Simulation summary

Compound; Space group; Case; Functional; Remark; Result
SiO2(101) (α-cristobalite, single SiOH: 4.9 nm⁻²); -; "F atom (in ClF2; bonded to Cl; F-Cl 1.77 Å) of reacted ClF3 (split into ClF2HO (with OH from the slab, with no bond to the surface) and F (on Si)), coverage 0.61 per nm²"; HSE06 ΔSCF on r2SCAN+rVV10 geometries; "not checked against measurements; other products may be lower"; F 1s BE shift (ref. average of the inequivalent Cl-bonded F atoms in ClF3 gas) -3.48 eV
non-crystalline HfO2 carrying 6.7 OH per nm² of surface; -; F atom (bonded to 2 Hf of the surface) of reacted XeF2 (split into Xe (with no bond to the surface) and 2 × F (on Hf)), coverage 0.84 per nm²; r2SCAN ΔSCF on r2SCAN+rVV10 geometries; "not checked against measurements; one small patch, and a learned potential made the glass; other products may be lower"; "F 1s core-level shift (CLS) from the line of F bound to Xe in gas-phase XeF2 -2.37 eV; F 1s CLS in the initial-state approximation, relative to F bonded to Xe in isolated XeF2 molecules -1.31 eV; F 1s BE shift due to final-state effects, referenced to F bound to Xe in XeF2 vapor -1.06 eV"
Ir(111), with a quarter layer of O in fcc hollows (2×2); -; "F atom (bonded to Mo; one of 4 alike) of intact adsorbed MoF6, coverage 0.98 per nm²"; PBEsol ΔSCF on r2SCAN+rVV10 geometries; "not checked against measurements; partly dissociated, with a bond stretched by over 18%; a bond of the surface opens"; ΔBE(F 1s) vs. F bonded to Mo in MoF6(g) (adsorbate-free surface work function Φ added) -4.31 eV
wurtzite GaN; P63mc; F on N's site next to interstitial F, charge +1, atom: F with 2 Ga at 1.92 to 1.93 Å and 1 F at 2.13 Å, part of the defect; r2SCAN ΔSCF; such values missed their lab check, which had only other elements; "F 1s core-level binding energy shift relative to substitutional F on the N site in charge state +2 -1.44 eV; F 1s initial-state CLS vs. F_N (q = +2) -1.96 eV; core-hole screening contribution to the F 1s binding-energy shift with respect to substitutional F_N with charge +2 0.52 eV"